Simulation summary

Within ωB97M-V/SMD//B3LYP-D4, the intermediate in the aqueous cleavage of the Si-C bond of Si(OSiH3)2(OH)-CH3 (a cluster model of a low-k organosilicate) by water (3 further explicit waters, in pure water, associative path; at this point: adduct) is found to have a Wiberg bond index (WBI) for the Si-C bond to the departing group of 0.77, a net atomic charge of the silicon centre from intrinsic atomic orbitals of 1.76 e and an IAO charge q(C) of the leaving atom of -0.92 e.

Within ωB97M-V/SMD//B3LYP-D4, the first transition state in the aqueous cleavage of the Si-C bond of Si(OSiH3)3-CH3 (a cluster model of a low-k organosilicate) by HF with H3O⁺ (3 further explicit waters, etchant at 1 mol/L, its parts already together, associative path; at this point: Si-F forms and H transfer) is found to have a Wiberg bond index (WBI) for the Si-C bond to the departing group of 0.81, a net atomic charge of the silicon centre from intrinsic atomic orbitals of 1.79 e, an IAO charge q(C) of the leaving atom of -0.91 e and a Si-F WBO (bond being formed) of 0.23.

the first transition state in the aqueous oxidation of the Si-C bond of Si(OSiH3)3-CH3 (a cluster model of a low-k organosilicate) by H2O2 (3 further explicit waters, etchant at 1 mol/L, multistep oxidation; at this point: Si-O forms and 2 H transfers) was studied in ωB97M-V/SMD//B3LYP-D4, where its Wiberg bond index (WBI) for the Si-C bond to the departing group equals 0.78, its net atomic charge of the silicon centre from intrinsic atomic orbitals equals 1.75 e, its IAO charge q(C) of the leaving atom equals -0.90 e and its Si-O WBO (bond being formed) equals 0.40.